Computed values

* initially bare Cu(111), then modified (added Cl: 1.5 per nm²), recoil ejection of CuCl from the surface, kick along the outward normal to the group CuCl as a whole with ligands that it shared with its neighbours, which has 9 Cu-Cu and 2 Cl-Cu bonds to the surface and whose Cu lies 1.84 Å below the highest atom, 0.66 nm² cell at 0 K, one trajectory after a recoil of 4.85 eV: r2SCAN molecular dynamics height gain of the CuCl after 199.4 fs 3.52 Å
* amorphous mixed oxide of indium, gallium and zinc in the atomic proportions 1:2:1, O atom (bonded to 1 In and 2 Ga; 2.95 Å from the defect) at an O vacancy (charge 0; the missing O was bonded to 1 In, 1 Ga and 1 Zn; nearest metals Ga at 1.6 Å, Zn at 1.8 Å, In at 2.0 Å, Zn at 3.4 Å and Ga at 3.5 Å): HSE06 on r2SCAN geometries (remark: such values missed their lab check; a learned potential made the glass) ¹⁷O QCC (C_Q) 5.09 MHz
* the gas-phase dissociative ionization e⁻ + IrCp(C2H4) → Ir(C2H4)⁺ + Cp + 2 e⁻: CCSD(T)//ωB97X-D3(BJ) (remark: not checked against measurements; a large triples correction) thermodynamic threshold (T = 0 K) 11.61 eV
* ordered Hf0.5Zr0.5O2 (space group #7), Y-H pair (Y_Hf–H_i), polar orthorhombic polymorph, Hf/Zr ordered in alternate (001) layers, net charge -2, local symmetry C1: HSE06 at r2SCAN's lattice length of the defect's H-Zr bond 1.995 Å
* an O vacancy near the interface of amorphous HfO2 on amorphous In2O3, 1.6 Å into the amorphous In2O3 from interface 2, total charge 0, reaction: the O vacancy + H2 → 2 H on its cations: HISS + transition-state theory with a kT/h prefactor (remark: one path at one site in one model; may include a change elsewhere in the stack; not checked against measurements) log10(k_reverse [s⁻¹]) at 125 °C, incl. ZPE 0.4, log10(k_reverse [s⁻¹]) at 400 °C, incl. ZPE 5.8
* reaction P2* → 2 P* on Al-terminated θ-CuAl2(001): optB88-vdW//rev-vdW-DF2 (remark: the same calculation in rev-vdW-DF2 missed its lab check; the surface itself rearranges) forward activation barrier from the adsorbed reactant 0.30 eV
* perovskite CaTiO3 with 2 interstitial H and 1 Ca vacancy in 8 formula units, lowest arrangement found, stress-free, space group P1: LDA (remark: not checked against measurements) calculated Eg 2.47 eV
* ZrO2:Sn (37.5 cat%) in the monoclinic P21/c phase, σ = 0, single SQS configuration, Zr20Sn12O64: PBEsol (remark: not checked against measurements; the monoclinic phase is strongly distorted) ⟨ε∞⟩ 5.11
* AlF2 adsorbed on Al-terminated Al3Ta(110): rev-vdW-DF2 (remark: this method missed its lab check) formation energy referenced to solid Al and gas-phase HF and H2 -3.61 eV
* gas-phase reaction W(NtBu)2I2 → W(NtBu)2I + I: PBE0-D3(BJ) length of the W-I bond to the dissociating ligand before dissociation 2.636 Å, Wiberg-Mayer bond order to the leaving group (total) 0.86, relaxed force constant of the breaking bond 182 N/m, q_Bader(LG), reactant (LG = leaving group) -0.45 e, unrelaxed electronic dissociation energy 368 kJ/mol
* GaN (space group #186), H_i at the ⟨c⟩ screw threading dislocation core, b = [0001], line direction [0001], lowest-energy core found, one defect every 10.4 Å along the line: r2SCAN (remark: not checked against measurements) Fermi level above the bulk VBM at which the defect at the core changes between charge states +1 and -1 1.56 eV, charge transition level ε(+1/-1) in the bulk, relative to the VBM 2.22 eV
* amorphous InGaZnO4, In atom (neighbours O at 2.07, 2.11, 2.12, 2.15 and 2.24 Å; nearest metal Zn at 3.02 Å; 4.77 Å from the defect) at an O vacancy (charge +1; the missing O was bonded to 1 In and 3 Ga; nearest metals Ga at 2.0 Å, Ga at 2.3 Å, Ga at 2.4 Å, In at 2.5 Å and Ga at 3.7 Å): HSE06 on r2SCAN geometries (remark: a learned potential made the glass; it may ionize in a larger cell; this form is never the stable one in HSE06) Ns↑ − Ns↓ in the atom's PAW sphere 0.010 electrons, p component of the local spin magnetization in the PAW sphere 0.002 electrons, d-projected spin population within the atomic PAW sphere 0.000 electrons
* surface dissociation step SiClCH3* + * → SiCH3* + Cl* on Ni/Si-terminated NiSi(111): harmonic transition-state theory on optB88-vdW//rev-vdW-DF2 (remark: the same calculation in rev-vdW-DF2 missed its lab check on barriers) log₁₀ of the forward rate constant kf (s⁻¹) at 200 °C 8.9, log₁₀ of the forward rate constant kf (s⁻¹) at 300 °C 9.6, log₁₀ of the forward rate constant kf (s⁻¹) at 400 °C 10.0, common logarithm of the rate constant of the back reaction in s⁻¹ per site, at 300 °C and unit coverages 2.9
* pair of neutral Y and Sb atoms in vacuum, lowest electronic state found, classical scattering, repulsive part of the potential, vs. center-of-mass energy: scalar-relativistic CCSD(T) (remark: not checked against measurements; less sure, as one determinant describes the pair poorly) MTCS at 100 eV 5.57 Å², MTCS at 300 eV 3.41 Å², MTCS at 1000 eV 1.87 Å², MTCS at 3000 eV 0.994 Å²
* hydrogen-covered silicon (001)-2×1 surface containing nonrebonded SB steps, reaction SiCl2(g) + H* → SiHCl2* (insertion in a surface bond) at a surface Si atom at a step's edge, 4.73 nm² supercell: r2SCAN+rVV10 (remark: not checked against measurements) Ea (relative to the adsorbed state) 0.53 eV, ETS − E(separated reactants) 0.01 eV, backward reaction barrier 1.76 eV, max(Ej − Ei) over all states i and later states j of the reaction path 0.53 eV
* reaction Ru(cymene)(chd)* → Ru(cyclo[CH2CHCHCHCHCH])(cymene)* + H* on Ru(0001) precovered with 3.8 NH per nm², 1.59 nm² cell, chd: 1,3-cyclohexadiene, cymene: p-cymene: rev-vdW-DF2 (remark: this method missed its lab check on clean surfaces' barriers; any barrier to entering the layer is left out) transition-state energy relative to the gas-phase reactant -0.21 eV
* gas-phase ligand-exchange reaction AlH(CH3)2 + BCl3 → AlH(CH3)Cl + BCl2CH3: CCSD(T)//ωB97X-D3(BJ) (remark: not checked against measurements) 298 K reaction enthalpy -110.6 kJ/mol
* SiC (space group #216), carbon recoil atom, 184-atom cell, T = 0 K, struck atom bound to 4 Si atoms, initial momentum tilted about 3° from [111] and 68° from the direction of a bonding partner, Si atom 3.2 Å forward along the recoil axis at a lateral offset of 1.6 Å: r2SCAN molecular dynamics max. PKA displacement (E_PKA = 24.8 eV) 5.96 Å
* Br-atom loss on electron ionization of gaseous RhBr4 (products: RhBr3⁺ + Br + 2 e⁻): B2GP-PLYP-D3(BJ)//ωB97X-D3(BJ) (remark: not checked against measurements; a ground state's spin is unsure) thermodynamic threshold (T = 0 K) 10.96 eV
* rutile TiO2 (space group P42/mnm), interstitial Ru: DD-RSH-CAM (remark: a lower state may be missing; a further charge may be stable; this method missed its lab check) most positive stable charge 6 e, minimum stable charge state 0.00 e
* gaseous FeF2(CO)⁺, sextet, cation of: carbonyldifluoroiron: r2SCAN-D4//ωB97X-D3(BJ) change in electronic energy from sextet to quartet 0.13 eV
* intermediate in the aqueous cleavage of the Ge-Cl bond of Ge(OH)3-Cl by F⁻, 3 further explicit waters, etchant at 1 mol/L, associative path; at this point: adduct: ωB97M-V/SMD//B3LYP-D4 Wiberg bond index of the Ge–Cl bond to the leaving group 0.54, IAO charge on the central Ge atom 1.66 e, IAO charge on the leaving Cl -0.56 e, Ge–F Wiberg index for the newly created bond 0.48
* Ni(CH3C(O)CHC(CH2)O) on the Si-terminated NiSi2(111) surface: rev-vdW-DF2 (remark: this method missed its lab check) formation energy w.r.t. Ni(s) + CH4(g) + H2O(g) + H2(g) 3.81 eV
* Σ3 (44-5)/(-2-27)[1-10] asymmetric tilt grain boundary in fcc Al: PBEsol (remark: the same calculation in r2SCAN missed its lab check) grain boundary energy 0.421 J m-2